crystal & system & method & remark & lower limit of log10 of the uptake rate on Mo(110) over that on Si3N4 (250 °C) & lower limit of log10 of the uptake rate on Mo(110) over that on Si3N4 (400 °C) & lower limit of log10 of the uptake rate on Mo(110) over that on Si3N4 (550 °C) & upper limit of log10 of the uptake rate on Mo(110) over that on Si3N4 (250 °C) & upper limit of log10 of the uptake rate on Mo(110) over that on Si3N4 (400 °C) & upper limit of log10 of the uptake rate on Mo(110) over that on Si3N4 (550 °C) \\
\hline
pristine Mo(110) compared with an amorphous Si₃N₄ surface carrying 4.3 NH₂ and 4.3 NH groups per nm² & initial uptake of MoOF4 after the inhibitor acetylacetone (enol) (100 Pa; a full layer wherever it stays), at 10 Pa precursor & transition-state theory on r2SCAN+rVV10 (no better than guessing on published processes) & this method missed its lab check on sticking probabilities; first steps on ideal surfaces, not a film's selectivity; one patch of a glass that a learned potential made; the limits are for a further step that takes 1 s or no time; the slab has a lower form; this approach missed its lab check on selectivity; uptake on Mo(110) is rough & -6.0 & -8.3 & -3.5 & 0.0 & -0.9 & 5.0 \\